DFT results

r2SCAN+SOC run on Ti2GaC MAX phase (space group P63/mmc), Pt substituting for Ti, 1 in 16 (remark: doubtful: it includes the strain energy of another functional's geometry) finished: substitution energy = 2.34 eV
PET-OMat-S (machine-learned potential) run on La3Cu4Al4 (space group I-42m, #121), substitutional Co on the Cu site, substituted fraction x = 1/12 finished: substitution energy = 0.08 eV
PET-OMat-S (machine-learned potential) run on Ga2S2Te, substitutional As on the Te site in a sheet, substituted fraction x = 1/12 finished: substitution energy = 0.38 eV
DFT (PBEsol) run on PtAuAl4 (space group P4/mmm, #123), substitutional Pb on the Al site, substituted fraction x = 1/16 finished: substitution energy = 1.65 eV
r2SCAN+rVV10 run on Zr3Ti5N8 (space group F222), P substituting for N (site 2 of 5), 1 in 16 finished: substitution energy = 3.91 eV
DFT (r2SCAN) run on LaRh2GaGe (space group I4mm), Si substituting for Ga, 1 in 5 finished: substitution energy = -0.61 eV
r2SCAN+D3(BJ)-ATM run on brownmillerite-type dicalcium aluminate, substitutional Zr on the Ca site, substituted fraction x = 1/8 finished: substitution energy = 3.43 eV
PET-MAD-S 1.6 (machine-learned potential) run on Ti2Sn (space group P6_3/mmc, #194), substitutional Mg on the Ti site (11-fold site), substituted fraction x = 1/24 finished: substitution energy = 1.04 eV
DFT-LDA run on CdPSe2S, substitutional Br on the Se site in a sheet, substituted fraction x = 1/12 (remark: doubtful) finished: substitution energy = -0.11 eV
DFT (PBEsol) run on Y8SiSe3S4 (space group R-3m, #166), substitutional Cl on the Se site, substituted fraction x = 1/6 finished: substitution energy = 0.81 eV
hybrid DFT (HSE06) run on alpha-molybdenum diboride, substitutional Li on the Mo site, substituted fraction x = 1/18 finished: substitution energy = -1.37 eV
LAK run on CrRh (space group P4/mmm, #123), substitutional Pd on the Rh site, substituted fraction x = 1/16 (remark: doubtful: it includes the strain energy of another functional's geometry) finished: substitution energy = 0.66 eV
optB88-vdW run on half-Heusler TiPtGe, substitutional Pd on the Ge site, substituted fraction x = 1/8 finished: substitution energy = 2.19 eV
DFT (r2SCAN) run on BaPtGe3 (space group I4mm, #107), substitutional Bi on the Ge site (5-fold site), substituted fraction x = 1/15 finished: substitution energy = 0.38 eV
DFT (r2SCAN) run on Mn2Co4AlGe (space group R-3m), Fe substituting for Mn, 1 in 8 finished: substitution energy = -0.05 eV
PET-OMat-S (machine-learned potential) run on Mg3Au2In (space group Pmc2_1, #26), substitutional Sn on the In site, substituted fraction x = 1/4 finished: substitution energy = 0.07 eV
DFT (r2SCAN) run on fergusonite gadolinium tantalate (space group C2/c, #15), substitutional La on the Gd site, substituted fraction x = 1/4 finished: substitution energy = 0.07 eV
DFT (r2SCAN) run on In3Al3P5Sb (space group Pm, #6), substitutional Cd on the In site (next to 3 P and 1 Sb), substituted fraction x = 1/6 finished: substitution energy = 0.64 eV
r2SCAN+D3(BJ) run on niobium trisulfide-I, substitutional Mo on the Nb site (site 1 of 2), substituted fraction x = 1/8 finished: substitution energy = 2.04 eV
DFT (PBEsol) run on D024 TiPt3 (space group P63/mmc), Zn substituting for Pt (site 2 of 2), 1 in 24 finished: substitution energy = 0.47 eV
vdW-DF2 run on HgZnTe2 (space group P3m1, #156), substitutional Sb on the Te site (next to 4 Hg), substituted fraction x = 1/16 finished: substitution energy = 0.63 eV
hybrid DFT (HSE06) run on K2SrZn2S4 (space group C2/m, #12), substitutional O on the S site (3-fold site), substituted fraction x = 1/24 finished: substitution energy = -0.30 eV
hybrid DFT (HSE06) run on InGaZnO4 (IGZO) (space group R3m, #160), substitutional Li on the Ga site, substituted fraction x = 1/7 finished: substitution energy = 4.96 eV
rVV10 run on HfMo3Se2Te6 (space group P3m1), Bi substituting for Te (site 5 of 6), 1 in 24 finished: substitution energy = 1.37 eV
DFT (r2SCAN) run on CaAg2O4 (space group I4_1/a, #88), substitutional Cu on the Ag site, substituted fraction x = 1/8 finished: substitution energy = -1.27 eV
DFT (PBEsol) run on Mg2La3In (space group C2/m, #12), substitutional Ge on the In site, substituted fraction x = 1/4 finished: substitution energy = -0.54 eV
DFT-LDA run on In6Se5S (space group P3m1, #156), substitutional Cl on the S site, substituted fraction x = 1/4 (remark: doubtful: it includes the strain energy of another functional's geometry) finished: substitution energy = 0.49 eV
DFT (r2SCAN) run on Ti5In6 (space group C2/m, #12), substitutional vanadium on the Ti site (site 2 of 3), substituted fraction x = 1/15 finished: substitution energy = 0.27 eV
hybrid DFT (HSE06) run on ScTl2SbTe4 (space group P2/m, #10), substitutional Cd on the Tl site (site 1 of 2), substituted fraction x = 1/8 (remark: doubtful: it includes the strain energy of another functional's geometry) finished: substitution energy = 0.76 eV
PET-OMAD-S (machine-learned potential) run on Au2Sn2Sb (space group Cmc2_1, #36), substitutional Cd on the Sn site (next to 3 Au and 1 Sb), substituted fraction x = 1/12 finished: substitution energy = 0.04 eV
PET-OMat-S (machine-learned potential) run on Hf4ZrC4 (space group I4/m, #87), substitutional Si on the C site, substituted fraction x = 1/16 finished: substitution energy = 2.83 eV
hybrid DFT (HSE06) run on Mg5Pd6Sn (space group P2/m), Zn substituting for Pd (next to 7 Mg, 6 Pd and 1 Sn), 1 in 12 (remark: doubtful: it includes the strain energy of another functional's geometry) finished: substitution energy = 1.47 eV